Simulation summary

| crystal | symmetry | functional | remark | net moment [μB per atom] |
|---|---|---|---|---|
| Tl2Ti2O7 | Fd-3m | r2SCAN+U+rVV10 | - | 0.00 |
| CoPtSi | Pnma | r²SCAN | - | 0.23 |
| Ba$_{5}$Ti$_{4}$Ge(BO$_{3}$)$_{10}$ | C2/c | r2SCAN+rVV10 | - | 0.00 |
| CaMo3P | P-3m1 | r²SCAN | - | 0.00 |
| Ni4MnMg | F-43m, cubic | r²SCAN | - | 1.01 |
| Ti3C | R-3 | r²SCAN | - | 0.00 |
| GdMoO3 | Pnma | r2SCAN+U | the magnetic order is undecided | 0.00 |
| MgGa$_{2}$GeN$_{4}$ | Pnma | r²SCAN | - | 0.00 |
| ScWP2 | P63mc | r2SCAN+rVV10 | - | 0.00 |
| Ag2CuAsS4 | I-42m | r²SCAN | - | 0.00 |
| La$_{2}$CuP$_{2}$O | C2/m | r2SCAN+rVV10 | - | 0.00 |
| Ti$_{2}$Ga$_{2}$N | P$\bar{6}$m2 | r²SCAN | - | 0.00 |
| ZnMn2SiS5 | Cmm2 | r2SCAN+rVV10 | - | 0.00 |
| Co$_{3}$AuO$_{6}$ | C2/m | HSE | - | 0.00 |
| Sr$_{2}$Sb$_{2}$Te$_{3}$ | R$\bar{3}$m | rev-vdW-DF2 | - | 0.00 |
| AgGeSb$_{2}$ | P6$_{3}$/mmc | r2SCAN+rVV10 | - | 0.00 |